First-principles data

When SrPbZrNbO6 [P2/m] is calculated with MACE-MPA-0 (machine-learned potential) (remark: doubtful: the cell and its end members may not have kept one structure), the energy of mixing from Sr2ZrNbO6 and Pb2ZrNbO6 in the P4/m structure is -3.293 meV/atom.